Within RPBE//r2SCAN+rVV10, the etch step *RuF2 + *F → RuF3(g) (the Ru is an adatom, and takes F from the terrace) on Ru(10-10) with 4.4×10¹⁴ cm⁻² F adsorbed on the terrace (simulation cell with a 0.92 nm² cross-section parallel to the surface) (remark: not checked against measurements; its electronic state is in doubt; r2SCAN+rVV10's magnetism here may be an artefact; the open-shell product is less sure) is found to have a net reaction energy after product desorption of 3.29 eV and a ΔE_des of the gaseous product of 3.26 eV.
An H atom (neighbours Zn at 1.66 Å (which has 3 O), Zn at 1.68 Å (3 O); nearest O at 2.78 and 2.96 Å) at an O vacancy holding one H (charge +1; as H on metal; the missing O was bonded to 4 Zn; nearest metals Zn at 2.0 Å, Zn at 2.0 Å, Zn at 2.9 Å, Zn at 2.9 Å and Zn at 3.3 Å) in amorphous In-Ga-Zn-O (In:Ga:Zn = 1:3:6) was studied in LAK on r2SCAN geometries (remark: such values missed their lab check, which had only other elements; a learned potential made the glass), where its nuclear quadrupole coupling constant C_Q of ²H equals 0.050 MHz and its quadrupolar asymmetry parameter η_Q equals 0.88.
Within r2SCAN+rVV10, the band of the Ge-H stretch of GeH bonded to three Si (one mode per cell) at the reacting site before the step Si-H* + Hf(NEtMe)4 → Si-Hf(NEtMe)3* + HNEtMe on Si0.5Ge0.5(100)-(2×1), with one H on each dimer atom (1.2 nm² cell) (remark: not checked against measurements; one random arrangement of the alloy) is found to have an IR band intensity per simulation cell (electric field along the surface normal) of 37 km/mol.
Within GGA-PBEsol, anion-substituted WZ AlN ([As] = 8.33% of anions) (stress: 0, cell: Al48N44As4, polarization switching: homogeneous, path: via layered hexagonal) (remark: the same calculation in r2SCAN+rVV10 missed its lab check; real films switch at far lower fields) is found to have an intrinsic coercive field for forward switching, from the steepest slope of the energy path of 58.3 MV/cm and a backward-switching intrinsic E_c, from the steepest gradient of the energy–polarization path of 58.8 MV/cm.
An O atom (bonded to 3 In and 1 Ga; 2.69 Å from the defect) at interstitial H (charge -1; as a hydroxyl; nearest metals Ga at 2.4 Å, In at 2.5 Å, Ga at 2.5 Å, Zn at 2.6 Å and Zn at 2.6 Å) in amorphous In-Ga-Zn-O (In:Ga:Zn = 5:1:6) was studied in r²SCAN (remark: such values missed their lab check; a learned potential made the glass; it may ionize in a larger cell; metals trap two of the electrons, and in HSE06 such forms are almost never as stable as charge +1; includes a lasting rearrangement of the glass), where its NQCC C_Q for ¹⁷O equals 1.92 MHz and its quadrupolar asymmetry parameter η_Q equals 0.56.
Within LAK with a full core hole on r2SCAN geometries, an O atom (neighbours Ga at 1.98 Å (which has 4 O), In at 2.05 Å (4 O), In at 2.06 Å (5 O), Zn at 2.11 Å (4 O); 1.87 Å from the defect) at an O vacancy (charge +2; the missing O was bonded to 3 In and 1 Zn; nearest metals Zn at 2.1 Å, In at 2.3 Å, In at 2.4 Å, In at 2.6 Å and Ga at 3.8 Å) in amorphous In-Ga-Zn oxide (In:Ga:Zn = 3:1:1) (1 eV broadening, energy scale calibrated to ZnO's measured peak) (remark: not checked against measurements; a learned potential made the glass) is found to have an O K-edge absorption cross section at the 1st of 2 peaks of 1.02 Mb and an O K-edge XAS peak cross-section (peak 2 of 2) of 0.84 Mb.
baddeleyite-type (P21/c) ZrO2 with Ca substituting 3.12% of the cations, dopant-compensating vacancies on 1.56% of the O sites and additional uncompensated vacancies on 3.12% of the O sites (fully relaxed, single Zr31CaO61 SQS) was studied in DFT-LDA (remark: not checked against measurements; a structure wasn't relaxed in its final electronic state), where its computed band-gap energy (counting any defect levels) equals 0.3 eV.
Within transition-state theory on r2SCAN+rVV10, the reaction O-InMe2* + H2O → O-InMe(OH)* + CH4 (co-reactant's ligand exchange; following O-H* + InMe3 → O-InMe2* + CH4; the grafted In is bonded to one O and one OH of the surface) on hydroxylated α-phase Al2O3(0001) at 15.3 bridging OH per nm² (calculated in a cell of 1.37 square nanometers) (remark: this method missed its lab check on barriers) is found to have a common logarithm of the rate coefficient in s⁻¹ for reaction from the adsorbed state at T = 300 °C of 5.4 and a common logarithm of the rate coefficient in s⁻¹ for reaction from the adsorbed state at T = 400 °C of 6.6.